According to Boltzmann equation in r2SCAN, PbBeSiO4 (space group Cm) has an off-diagonal share of the lattice thermal conductivity at 300 K from r2SCAN Boltzmann transport of 9 %, a lattice thermal conductivity (κxx + κyy + κzz)/3 at 300 K in r2SCAN of 3.38 W/(m K), an anisotropy factor κ_lat(max)/κ_lat(min) at T = 300 K from the BTE with the r2SCAN meta-GGA of 1.76, a minimum over directions of the lattice thermal conductivity κl at 300 K from r2SCAN Boltzmann transport of 2.49 W/(m K) and a mean fractional phonon linewidth at T = 300 K from r²SCAN Boltzmann transport calculations of 3.6 %.
At the r2SCAN level, La2O2Se (space group I4/mmm) (temperature: 300) shows an off-diagonal share of the lattice thermal conductivity at 300 K from r2SCAN Boltzmann transport of 2 % and a four-phonon contribution to the total scattering rate of heat-carrying phonons at 300 K (BTE, r2SCAN) of 14 %.
According to Boltzmann equation in r2SCAN, orthorhombic In2O3 (indium oxide) (space group #60) has an off-diagonal share of the lattice thermal conductivity at 300 K from r2SCAN Boltzmann transport of 4 %, a lattice thermal conductivity (κxx + κyy + κzz)/3 at 300 K in r2SCAN of 11.79 W/(m K), an anisotropy factor κ_lat(max)/κ_lat(min) at T = 300 K from the BTE with the r2SCAN meta-GGA of 1.03 and a minimum over directions of the lattice thermal conductivity κl at 300 K from r2SCAN Boltzmann transport of 11.65 W/(m K). When In2O3 (Ia-3) is measured, the thermal conductivity is 10 W/(m K) (300 K).
At the r2SCAN level, trigonal Mg3Nb6O11 (magnesium niobium oxide) (space group #164) shows an off-diagonal share of the lattice thermal conductivity at 300 K from r2SCAN Boltzmann transport of 2 %, a ratio of the largest to the smallest principal lattice thermal conductivity at 300 K calculated with r2SCAN of 1.2, a lattice thermal conductivity along the least conductive direction at 300 K (r2SCAN) of 15.82 W/(m K), a mode-averaged phonon linewidth normalized by frequency at 300 K with the r2SCAN meta-GGA of 0.7 %, a lattice thermal conductivity along the most conductive direction at 300 K (BTE, r2SCAN) of 19.36 W/(m K) and a cutoff MFP giving half of the total lattice thermal conductivity at 300 K by the BTE with the r2SCAN meta-GGA of 114.1 nm.